Formula; Space group; Method; Magnetic moment [μB per atom]
TlCuBe₂Te₄; Pc; r²SCAN; 0.00